Computed values

ZrSiGe (space group Pm, no. 6) by r2SCAN+SOC => computed band gap 0.0 eV
Ni₄AuAl₃ (space group P4/mmm, no. 123), neutral point defect V_{Ni}, 32-atom supercell by DFT-r2SCAN => mean outward shift of the defect site's first shell of neighbours -0.018 Å, largest shift of a host atom 0.119 Å
Ba3CaRu2O9 (space group P63/mmc), neutral O vacancy (next to 2 Ru), 30-atom cell, from the pure elements by DFT-r2SCAN (remark: not the ground state; doubtful: the cells may be in different spin or electronic states, so their differences needn't come from the stated change) => formation energy 3.3 eV
Cs2Mn3Te4 (space group Ibam), Bi substituting for Te, 1 in 16 by DFT-HSE06 (remark: not the ground state) => computed gap between filled and empty levels 0.871 eV, net spin moment of the cell 59 μB, largest spin moment on one atom 4.520 μB